Calculated properties

We ran RPBE at r²SCAN's lattice on the N_i-Mn_Ga complex in GaN (gallium nitride) (charge state -1, Cs symmetry) and found that its bond length N-N (at the defect) is 1.435 Å.

We ran r2SCAN meta-GGA on the N_i-Si_Al complex in AlN (aluminum nitride) (charge state 0, Cs symmetry) and found that its bond length N-N (at the defect) is 1.477 Å, its bond length Si-N (the shortest at the defect) is 1.654 Å and its net spin moment is 0 μB.